compound, space group, theory, colour CIELAB (L*), colour CIELAB (a*), colour CIELAB (b*), colour CIELAB (C*)
TaCo4Ir, F-43m, r2SCAN, 79, -2, -1, 2
MgIr, "C2/m, #12", r2SCAN, 79, 1, -5, 5
MgAg₂In, "Fm3̄m, #225", r2SCAN, 85, 1, -6, 6
Ba₂ScGeO₆, "Fm3̄m, #225", r2SCAN, 29, -1, -11, 11